First-principles data

formula  case  method  remark  E_f,eff (300 °C, stoichiometric bulk reference) [eV]
CaSi2(10-11) surface Ca vacancy (R-3m, Ca/Si-terminated)  ideal cut, lowest-energy termination  RPBE  not checked against measurements; uses lower magnetic states in which it wasn't relaxed; this ideal face wouldn't be stable in equilibrium  0.31
Si adatom on MnP-structured NiSi(010) with mixed Ni–Si termination  ideal cut  RPBE  not checked against measurements; its lowest form is Si on Ni's site plus Ni adatom; this ideal face wouldn't be stable in equilibrium  -0.13
Al vacancy on Al/Nb-terminated D022 Al3Nb(112)  ideal cut  DFT-PBEsol  not checked against measurements; its lowest form is Nb vacancy plus Nb on Al's site  1.46
the Al adatom on Al/Cu-terminated C2/m CuAl(001)  ideal cut, lowest-energy termination, cell with β = 125°  DFT (r2SCAN)  not checked against measurements  0.44